First-principles data

r2SCAN+SOC predicts that gold (Im-3m) (remark: doubtful: it includes the strain energy of another functional's geometry) has an energy relative to the fcc structure of 24.59 meV/atom.
EAM (force field) gives dhcp Pd (P63/mmc) an energy relative to the fcc structure of 1.52 meV/atom.